First-principles data

crystal & symmetry & case & theory & orientationally averaged effective hole mass (harmonic average) [mₑ] & energy difference ΔE with respect to the unstrained lattice [meV per atom] & shearing stress [GPa] \\
\hline
BSb & P42/mnm & +3.6% shear strain between [110] and [001] & PBEsol & 0.291 & 5.453 & 2.615 \\